Within r2SCAN, BInN₂ (space group Cm, monoclinic) (+3% uniaxial strain along [010], other dimensions held) is found to have an elastic strain energy of 15.54 meV/atom and a tension-positive uniaxial stress of 14.49 GPa.